First-principles data

amorphous InGaO_x (In/Ga = 1/5), In atom (bonded to 6 O; 3.39 Å from the defect) at interstitial H (charge +1; as a hydroxyl; nearest metals Ga at 2.3 Å, Ga at 2.5 Å, Ga at 2.5 Å, Ga at 2.7 Å and Ga at 3.2 Å) / LAK on r2SCAN geometries (remark: such values missed their lab check, which had only other elements; a learned potential made the glass) / C_Q(¹¹⁵In): 215 MHz
TMS-silylated amorphous SiO₂ with 2.1 O-SiMe3 and 2.1 OH per nm², C atom (in C11H20O2; bonded to 2 C and O) of reacted 2,2,6,6-tetramethyl-3,5-heptanedione (enol) (turned into C12H23O2 (with CH3 from the slab, on Si)), adsorbed at an areal density of 0.69/nm² / r2SCAN+rVV10 (remark: one small patch, and a learned potential made the glass; the surface is metastable, as it has a lower form; other products may be lower) / shortest C–C bond: 1.34 Å / d_max(C–C): 1.51 Å / C–O bond length: 1.36 Å / height relative to the topmost heavy atom of the surface before adsorption: 2.1 Å
amorphous In-Ga-Zn-O (In:Ga:Zn = 10:1:1), O atom (of a hydroxyl; neighbours In at 2.01 Å (which has 5 O), In at 2.16 Å (6 O), In at 2.49 Å (5 O); H at 1.043 Å; 1.04 Å from the defect) at interstitial H (charge +1; as a hydroxyl; nearest metals In at 2.5 Å, In at 2.6 Å, In at 2.6 Å, In at 2.7 Å and In at 3.2 Å), 1 eV smearing, energy calibration from the experimental ZnO peak position / r2SCAN with half a core hole (remark: not checked against measurements; a learned potential made the glass) / peak absorption cross section at the oxygen K edge (1st peak out of 2): 0.68 Mb / O K-edge absorption cross section at the 2nd of 2 peaks: 1.27 Mb
Ti(NMe2)4 adsorbed on bare Cu2O(111), associative (non-dissociative) adsorption at 0.81 nm⁻² / HSE06-D3//r2SCAN+rVV10 (remark: not checked against measurements; partly dissociated, with a bond stretched by over 18%) / adsorption energy E_ads (negative = exothermic): -3.61 eV